Q: What does HSE06+D3(BJ) give for Zn3CdTe4 in P-43m (remark: doubtful: it includes the strain energy of another functional's geometry)?
A: The alloy formation enthalpy from the F$\bar{4}$3m parent compounds CdTe and ZnTe is 8.707 meV per atom.